compound  case  method  remark  result
CH2 on the Si/Ti-terminated C54 TiSi2(131) surface (a < b < c setting)  -  r2SCAN+rVV10//rev-vdW-DF2  the same calculation in rev-vdW-DF2 missed its lab check  formation energy referenced to gas-phase CH4 and H2 0.39 eV
F at an interstitial site in amorphous In-Zn oxide (In:Zn = 1:1 at. ratio)  averaged over sites, Fermi level at EC, chemical potential from ½F2  HISS  a learned potential made the glass; not checked against measurements  formation energy in charge state -1 -3.45 eV
interstitial hydrogen in amorphous In2O3  averaged over sites, Fermi level at EC, chemical potential from ½H2  HSE06 (relaxed in HSE06)  a learned potential made the glass; not checked against measurements; some of its traps are shallow in r2SCAN, and may ionise in a larger cell  formation energy in charge state -1 0.79 eV
Ir(C2H4)(CO)3 adsorbed on Al/Ir-terminated IrAl(110)  -  rev-vdW-DF2  this method missed its lab check  formation energy w.r.t. Ir(s) + CH4(g) + H2O(g) + H2(g) 5.16 eV
N-vacancy defect near the interface between Si4O5N2 and Si(001)  0.6 Å into the Si from interface 1, at a site bonded to 3 Si, Fermi level at the VBM of Si, against N2 molecules  HISS  one site in one model; the carrier is trapped on other atoms nearby; not checked against measurements  defect formation energy in charge state 0 3.14 eV
V_Cu in a-Cu50Zr50  sample mean, one value per site  PBEsol on r2SCAN geometries  not checked against measurements; a learned potential made the glass; sites were chosen for an easy hop of the host's atom  E_form with bulk Cu as the reference 1.22 eV
BF on the (211) surface of rhodium  -  RPBE//rev-vdW-DF2  the same calculation in rev-vdW-DF2 missed its lab check  formation energy (gas-phase references: BH3, HF, H2) -2.84 eV
CHCHCHCHCH adsorbed on Mo(110)  -  optB88-vdW//rev-vdW-DF2  the same calculation in rev-vdW-DF2 missed its lab check  formation energy referenced to gas-phase CH4 and H2 3.10 eV